DFT results

r2SCAN+rVV10 predicts that Ti$_2$VTe$_4$ [C2/m, No. 12] has a formation energy of -0.82 eV/atom.

HSE06+D3 gives Ag$_2$BeSiTe$_4$ [I$\bar{4}$, No. 82] a formation energy of -0.18 eV/atom.

GGA-PBEsol gives Pr5GeSi2 [I4/mcm] a formation energy of -0.66 eV/atom.

r2SCAN meta-GGA gives Cu$_2$GaBS$_4$ [I$\bar{4}$, No. 82] a formation energy of -0.57 eV/atom.

r2SCAN0 gives Mg$_2$CdO$_3$ [Immm, No. 71] a formation energy of -2.33 eV/atom.

r2SCAN+rVV10 predicts that Rh$_2$In$_2$Sn [P$\bar{3}$m1, No. 164] has a formation energy of -0.49 eV/atom.

PBE0 gives ilmenite-type magnesium metastannate a formation energy of -2.14 eV/atom.

r2SCAN meta-GGA predicts that La3SnTe2 [C2/c] has a formation energy of -1.60 eV/atom.

r2SCAN meta-GGA gives BaPd4Ga6 [P-6m2] a formation energy of -0.59 eV/atom.

r2SCANh gives Bi$_2$Sc$_4$O$_9$ [P1, No. 1] a formation energy of -2.89 eV/atom.

r2SCAN+rVV10 predicts that Dy$_4$SnTe$_3$ [R$\bar{3}$m, No. 166] has a formation energy of -1.42 eV/atom.

r2SCANh predicts that langasite-type catangasite has a formation energy of -2.93 eV/atom.